DFT results

non-crystalline SiO₂ with 4.1 surface OH groups per square nanometer, tetrakis(tert-butoxo)hafnium adsorbed on a full inhibitor layer of bis(dimethylamino)dimethylsilane (bound by SiMe2(NMe2)2 + H* → SiC4H12N* + C2H7N; 2.1 per nm²), less one molecule per cell,, slab cell with a surface area of 1.45 nm² by HSE06-D3(BJ)//r2SCAN+rVV10 (remark: not checked against measurements; crowded by its periodic images; one patch of a glass that a learned potential made; the reference layer relaxed to a lower form; the slab has a lower form) -> molecular adsorption energy (negative if bound) -1.12 eV
amorphous Si₃N₄, surface groups: 4.3 NH₂/nm² + 4.3 NH/nm², hydridodimethylaluminium adsorbed, slab cell with a surface area of 1.16 nm² by optB88-vdW//r2SCAN+rVV10 (remark: not checked against measurements; one patch of a glass that a learned potential made; the slab has a lower form) -> molecular adsorption energy (negative if bound) -1.84 eV
clean TiN(100), (cyclopentadienyl)indium adsorbed, slab cell with a surface area of 1.16 nm² by RPBE//r2SCAN+rVV10 (remark: not checked against measurements; its electronic state is in doubt) -> molecular adsorption energy (negative if bound) 0.30 eV
chlorinated monoclinic HfO2(-111), with 2.3 terminal Cl and 6.9 bridging Cl per nm², (dimethylamino)trimethylsilane adsorbed, 1.31 nm² cell by rev-vdW-DF2//r2SCAN+rVV10 (remark: not checked against measurements; includes the strain of a crowded layer) -> molecular adsorption energy (negative if bound) -0.46 eV
bare ruthenium(0001), H2O adsorbed on a full inhibitor layer of ethanethiol (bound by EtSH → C2H5S* + ½ H2; 6.3 per nm²), slab cell with a surface area of 1.57 nm² by optB88-vdW//r2SCAN+rVV10 (remark: r2SCAN+rVV10 missed its lab check on layers' densities and losses) -> molecular adsorption energy (negative if bound) -0.06 eV
non-crystalline Al₂O₃ with 7.2 surface OH groups per square nanometer, MoF6 adsorbed on a full inhibitor layer of (dimethylamino)trimethylsilane (bound by SiMe3(NMe2) + H* → SiC3H9* + C2H7N; 2.7 per nm²), slab cell with a surface area of 1.11 nm² by HSE06-D3(BJ)//r2SCAN+rVV10 (remark: not checked against measurements; one patch of a glass that a learned potential made; the slab has a lower form) -> molecular adsorption energy (negative if bound) -0.50 eV
bare tungsten(110), tetrakis(dimethylamido)hafnium adsorbed on a full inhibitor layer of C6H6 (bound by C6H6 → C6H5* + ½ H2; 2.7 per nm²), less one molecule per cell,, slab cell with a surface area of 1.48 nm² by optB88-vdW//r2SCAN+rVV10 (remark: not checked against measurements) -> molecular adsorption energy (negative if bound) -1.09 eV
bare Cu(111), HfCl4 adsorbed on a full inhibitor layer of iodoethane (bound by EtI → C2H5* + I*; 2.7 per nm²), less one molecule per cell,, 1.48 nm² cell by rev-vdW-DF2//r2SCAN+rVV10 (remark: not checked against measurements) -> molecular adsorption energy (negative if bound) -0.95 eV